Simulation summary

We ran VASP (PBEsol, Makov-Payne) on fourfold-coordinated vacancy adjacent to Nb and Mg in Y₂O₃ at Δμ(O) = −2 eV and found that its energy depth of the first captured electron is 2.11 eV, its first-electron relaxation energy is 1.02 eV, its effective U is 0.530 eV and its EB is 0.848 eV.
We ran HSE06, with the vacuum from r2SCAN+rVV10 on the (0001) surface of Pb2Cd(BO3)2 [P-3] (against: CdTe) and found that its HSE06 depth of the valence band maximum below the vacuum level is 5.45 eV and its depth of the HSE06 conduction band minimum below the vacuum level is 1.16 eV.
We ran HSE on monoclinic potassium metathiosilicate [C2/m, no. 12] and found that its theoretical direct band gap is 3.88 eV.
We ran r²SCAN on hexagonal PdScGd [P6̄2m, no. 189] and found that its magnetic moment per atom is 2.7 μB per atom.
When tetragonal yttrium oxybromide [P4/nmm, no. 129] is calculated with r2SCAN+rVV10, the heat of formation is -3.3 eV per atom.
When orthorhombic NaVO₄H₂ [Pnma, no. 62] is calculated with r²SCAN, the magnetic moment per atom is 0.0 μB per atom.
When Tm2BC2 [I4/mmm] is calculated with r²SCAN, the mean atomic volume is 14 Å³ per atom.
We ran HSE on monoclinic GaTl₃S₃ [C2/c, no. 15] and found that its theoretical direct band gap is 1.98 eV.